Computed values

When the (10-10) surface of Cd2HgO3 (space group R-3m) (5.9 Å film) is calculated with SevenNet-l3i5 (machine-learned potential), the γ<sub>surf</sub> is 0.49 J/m².
We ran GGA-PBEsol on a Se-for-S substitution (Se<sub>S</sub>) (site 2 of 10) in AgZn<sub>3</sub>InS<sub>5</sub> (space group P1, #1) (1/20 substitution) and found that its theoretical largest gap near E<sub>F</sub> is 1.114 eV and its theoretical energy separation between the highest filled and lowest empty states is 1.114 eV.
When MoPtNi<sub>2</sub> (space group Pnma, #62) is calculated with vdW-DF2, the density of states within about 0.4 eV of the Fermi energy is 0.816 states/eV per atom.
When the (100) surface of Y3GeTe2 (space group Immm) (8.4 Å film) is calculated with r²SCAN, the density of states within about 0.2 eV of the Fermi energy is 0.520 states/eV per atom.